| Crystal | Space group | System | Theory | Remark | Result | expt. |
|---|---|---|---|---|---|---|
| HfNb5C3N3 | P3m1 | Zr substituting for Hf, 1 in 4 | N12 | doubtful: it includes the strain energy of another functional's geometry | substitutional energy 0.29 eV | - |
| AlNb2Ta(110) surface | P4/mmm, #123 | 7.2 Å thick layer | optPBE-vdW | - | vacuum work function 4.86 eV | - |
| chalcopyrite AgGaS2 | I-42d | - | SevenNet-l3i5+D3(BJ) (machine-learned potential) | - | bulk modulus B_0 67 GPa | bulk modulus = 67 GPa (chalcopyrite) |
| Cd3HgS4 | Pmn21 | (110) surface, 10.8 Å film | HSEsol | - | calculated E_gap 2.23 eV | - |
| CrB-type YSi | - | arsenic incorporated on the silicon sublattice (As_Si), sublattice concentration 1/16 | r2SCAN+SOC | doubtful: it includes the strain energy of another functional's geometry | substitutional energy -0.60 eV | - |
| Al3Ag(100) surface | P4/nmm, #129 | 12.9 Å thick layer | DFT-HSE06 | doubtful: it includes the strain energy of another functional's geometry | surface energy per unit area 0.98 J/m2 | - |
| H3SeBr | R3m, #160 | - | PBEsol+D3 | doubtful: it relaxed to a cell whose proportions differ from the given one's by over 8% | Voigt–Reuss–Hill shear modulus 10.33 GPa; modulus of elasticity (Hill average) 27.15 GPa; elastic constant C11 57.12 GPa; elastic constant C12 19.84 GPa; elastic constant C13 17.59 GPa; elastic constant C33 21.90 GPa | - |
| SnCu4Y2Ge3 | C222, #21 | - | N12 | - | density of states N(E) averaged over approximately E_F ± 0.4 eV 0.319 states/eV per atom | - |
| RhSeI | P21/m, #11 | - | HSE06+D3 | - | length of lattice vector b 3.702 Å; length of lattice vector c 6.644 Å; D_calc 6.638 g/cm^3; mean nearest-neighbor separation 2.514 Å; lattice parameter β (conventional cell) 94.42 deg; average layer-to-layer distance 6.281 Å | - |
| Ti5In2Bi | I4/mmm | - | r2SCAN+rVV10 | - | formation energy per atom -0.24 eV atom⁻¹ | - |
| Fr2NiCl6 | Fm-3m | (110) surface, 7.3 Å film | DFT-PBEsol | - | VBM depth below vacuum 6.62 eV | - |
| YRh2GaSi | P4/nmm | (100) surface, 8.1 Å film | BEEF-vdW | doubtful: it includes the strain energy of another functional's geometry | surface energy per unit area 1.48 J/m2 | - |